Computed values

crystal, symmetry, theory, remark, result
1T-S2Zr, -, r2SCAN + spin-orbit coupling, "The undoped crystal's own electrons and holes change the coefficient by 10 μV/K or more up to 10¹⁸ per cm³ at 900 K, and the second set's often at heavier doping and lower temperature too. Those values hang on the gap, and on giving electrons and holes the same relaxation time. r2SCAN usually makes a gap too narrow. HSE06 gives these bands a gap of 1.66 eV", "a-axis electrical conductivity per relaxation time σ/τ of the undoped material at 600 K 0.00018 ×10¹⁸ per Ω m s; a-axis electrical conductivity per relaxation time σ/τ of the undoped material at 900 K 0.015 ×10¹⁸ per Ω m s; conductivity-to-relaxation-time ratio (undoped, c direction, 600 K) 0.00024 ×10¹⁸ per Ω m s; conductivity-to-relaxation-time ratio (undoped, c direction, 900 K) 0.016 ×10¹⁸ per Ω m s"
orthorhombic Sb2Se3, "Pnma, orthorhombic", r2SCAN + spin-orbit coupling, "The undoped crystal's own electrons and holes change the coefficient by 10 μV/K or more up to 10¹⁸ per cm³ at 900 K, and the second set's often at heavier doping and lower temperature too. Those values hang on the gap, and on giving electrons and holes the same relaxation time. r2SCAN usually makes a gap too narrow. HSE06 gives these bands a gap of 1.31 eV", undoped electrical conductivity over relaxation time at 600 K 0.00056 ×10¹⁸ per Ω m s; undoped electrical conductivity over relaxation time at 900 K 0.026 ×10¹⁸ per Ω m s
La3Cu3Sb4, I-43d, HSE06 + spin-orbit coupling, -, undoped electrical conductivity over relaxation time at 300 K 0.0012 ×10¹⁸ per Ω m s; undoped electrical conductivity over relaxation time at 600 K 0.14 ×10¹⁸ per Ω m s; undoped electrical conductivity over relaxation time at 900 K 0.86 ×10¹⁸ per Ω m s
cesium mercury palladium chloride (Cs2HgPdCl6), "I4/mmm, tetragonal", r2SCAN + spin-orbit coupling, "The undoped crystal's own electrons and holes change the coefficient by 10 μV/K or more up to 10¹⁸ per cm³ at 900 K, and the second set's often at heavier doping and lower temperature too. Those values hang on the gap, and on giving electrons and holes the same relaxation time. r2SCAN usually makes a gap too narrow. HSE06 gives these bands a gap of 2.15 eV", undoped electrical conductivity over relaxation time at 600 K 0.00028 ×10¹⁸ per Ω m s; undoped electrical conductivity over relaxation time at 900 K 0.017 ×10¹⁸ per Ω m s
Rb2Se2, P-62m, HSE06 + spin-orbit coupling, -, undoped electrical conductivity over relaxation time at 900 K 0.00032 ×10¹⁸ per Ω m s
gallium telluride (Ga2Te3), "Cc, monoclinic", HSE06 + spin-orbit coupling, -, undoped electrical conductivity over relaxation time at 600 K 6.6e-05 ×10¹⁸ per Ω m s; undoped electrical conductivity over relaxation time at 900 K 0.0057 ×10¹⁸ per Ω m s
gray As, "R-3m, rhombohedral", HSE06 + spin-orbit coupling, -, undoped electrical conductivity over relaxation time at 300 K 120 ×10¹⁸ per Ω m s; undoped electrical conductivity over relaxation time at 600 K 120 ×10¹⁸ per Ω m s; undoped electrical conductivity over relaxation time at 900 K 130 ×10¹⁸ per Ω m s
zinc phosphide (ZnP4), "P41212, tetragonal", r2SCAN + spin-orbit coupling, "The undoped crystal's own electrons and holes change the coefficient by 10 μV/K or more up to 10¹⁸ per cm³ at 900 K, and the second set's often at heavier doping and lower temperature too. Those values hang on the gap, and on giving electrons and holes the same relaxation time. r2SCAN usually makes a gap too narrow. HSE06 gives these bands a gap of 1.55 eV", undoped electrical conductivity over relaxation time at 600 K 0.00031 ×10¹⁸ per Ω m s; undoped electrical conductivity over relaxation time at 900 K 0.021 ×10¹⁸ per Ω m s
calcium gallium arsenide (Ca3GaAs3), "Pnma, orthorhombic", HSE06 + spin-orbit coupling, -, "a-axis electrical conductivity per relaxation time σ/τ of the undoped material at 600 K 0.00027 ×10¹⁸ per Ω m s; a-axis electrical conductivity per relaxation time σ/τ of the undoped material at 900 K 0.011 ×10¹⁸ per Ω m s; undoped conductivity σ along lattice vector b divided by scattering time τ at 600 K 0.0010 ×10¹⁸ per Ω m s; undoped conductivity σ along lattice vector b divided by scattering time τ at 900 K 0.043 ×10¹⁸ per Ω m s; conductivity-to-relaxation-time ratio (undoped, c direction, 600 K) 0.00018 ×10¹⁸ per Ω m s; conductivity-to-relaxation-time ratio (undoped, c direction, 900 K) 0.0065 ×10¹⁸ per Ω m s"
Ba4As2S, I-42d, HSE06 + spin-orbit coupling, -, undoped electrical conductivity over relaxation time at 900 K 0.00017 ×10¹⁸ per Ω m s
calcium silver phosphide (CaAgP), "P-62m, hexagonal", r2SCAN + spin-orbit coupling, "The undoped crystal's own electrons and holes change the coefficient by 10 μV/K or more up to 10¹⁸ per cm³ at 300 K, up to 10¹⁹ at 600 K and up to 10¹⁹ at 900 K, and the second set's often at heavier doping and lower temperature too. Those values hang on the gap, and on giving electrons and holes the same relaxation time. r2SCAN usually makes a gap too narrow. HSE06 gives these bands a gap of 0.18 eV", "a-axis electrical conductivity per relaxation time σ/τ of the undoped material at 300 K 0.41 ×10¹⁸ per Ω m s; a-axis electrical conductivity per relaxation time σ/τ of the undoped material at 600 K 1.0 ×10¹⁸ per Ω m s; a-axis electrical conductivity per relaxation time σ/τ of the undoped material at 900 K 1.8 ×10¹⁸ per Ω m s; conductivity-to-relaxation-time ratio (undoped, c direction, 300 K) 2.1 ×10¹⁸ per Ω m s; conductivity-to-relaxation-time ratio (undoped, c direction, 600 K) 3.9 ×10¹⁸ per Ω m s; conductivity-to-relaxation-time ratio (undoped, c direction, 900 K) 5.5 ×10¹⁸ per Ω m s"
copper gallium tin selenide (CuGaSnSe4), "I-4, tetragonal", r2SCAN + spin-orbit coupling, "The undoped crystal's own electrons and holes change the coefficient by 10 μV/K or more up to 10¹⁹ per cm³ at 900 K, and the second set's often at heavier doping and lower temperature too. Those values hang on the gap, and on giving electrons and holes the same relaxation time. r2SCAN usually makes a gap too narrow. HSE06 gives these bands a gap of 1.31 eV", undoped electrical conductivity over relaxation time at 600 K 0.0042 ×10¹⁸ per Ω m s; undoped electrical conductivity over relaxation time at 900 K 0.082 ×10¹⁸ per Ω m s